DFT results

## 4H-SiC [P63mc], interstitial Au, net spin 1 μB at charge 0 and 0 μB at charge -1, in a metastable form at charge 0
HISS results
remark: one charge is never the lowest (negative U); such values missed their lab check
relaxation energy (charge 0, from the geometry of charge -1): 0.52 eV
Huang Rhys factor (charge 0, from the geometry of charge -1): 12
effective phonon energy (charge 0, along the 0/-1 configuration coordinate): 38 meV
relaxation energy (charge -1, from the geometry of charge 0): 0.49 eV
Huang Rhys factor (charge -1, from the geometry of charge 0): 11
effective phonon energy (charge -1, along the 0/-1 configuration coordinate): 40 meV

## monoclinic HfO$_2$ [P2$_1$/c], Au at an interstitial site, net spin 0 μB at charge +1 and 1 μB at charge 0
r2SCAN results
remark: one charge is never the lowest (negative U); such values missed their lab check
relaxation energy (charge +1, from the geometry of charge 0): 1.10 eV
Huang Rhys factor (charge +1, from the geometry of charge 0): 30
effective phonon energy (charge +1, along the +1/0 configuration coordinate): 30 meV
relaxation energy (charge 0, from the geometry of charge +1): 1.13 eV
Huang Rhys factor (charge 0, from the geometry of charge +1): 33
effective phonon energy (charge 0, along the +1/0 configuration coordinate): 29 meV

## diamond cubic Si, Au at an interstitial site, net spin 0 μB at charge +1 and 1 μB at charge 0
r2SCAN results
remark: one charge is never the lowest (negative U); such values missed their lab check
relaxation energy (charge +1, from the geometry of charge 0): 0.18 eV

## α-quartz SiO$_2$, F substituting for O, net spin 0 μB at charge +1 and 1 μB at charge 0
DD-r²SCAN results
remark: one charge is never the lowest (negative U); such values missed their lab check
relaxation energy (charge +1, from the geometry of charge 0): 3.44 eV

## beta-Si3N4 [P63/m], Rh on Si's site, net spin 3 μB at charge -2 and 2 μB at charge -3, in a metastable form at charge -3
HISS results
remark: one charge is never the lowest (negative U); such values missed their lab check
relaxation energy (charge -2, from the geometry of charge -3): 0.78 eV
Huang Rhys factor (charge -2, from the geometry of charge -3): 23
effective phonon energy (charge -2, along the -2/-3 configuration coordinate): 26 meV
relaxation energy (charge -3, from the geometry of charge -2): 0.70 eV
Huang Rhys factor (charge -3, from the geometry of charge -2): 22
effective phonon energy (charge -3, along the -2/-3 configuration coordinate): 24 meV

## α-GaN, Ag substituting for Ga, net spin 1 μB at charge -1 and 0 μB at charge -2, in a metastable form at charge -1
HSE06 results
remark: such values missed their lab check
relaxation energy (charge -1, from the geometry of charge -2): 0.44 eV
Huang Rhys factor (charge -1, from the geometry of charge -2): 8.3
effective phonon energy (charge -1, along the -1/-2 configuration coordinate): 44 meV
relaxation energy (charge -2, from the geometry of charge -1): 0.47 eV
Huang Rhys factor (charge -2, from the geometry of charge -1): 9.0
effective phonon energy (charge -2, along the -1/-2 configuration coordinate): 44 meV